Calculated properties

When a-Te63Sb30In7 is calculated with r2SCAN with HSE06's shift (remark: a learned potential made the glass), the refractive index n at λ = 1550 nm is 4.681. When a-Te66In18Ge9S7 is calculated with r2SCAN with HSE06's shift (remark: a learned potential made the glass), the refractive index n at λ = 1550 nm is 4.169. We ran r2SCAN with HSE06's shift on a-Ge38As31Se31 (remark: a learned potential made the glass) and found that its refractive index n at λ = 1550 nm is 4.022. We ran r2SCAN with HSE06's shift on a-Sb55S37Ge8 (remark: a learned potential made the glass) and found that its refractive index n at λ = 1550 nm is 4.119.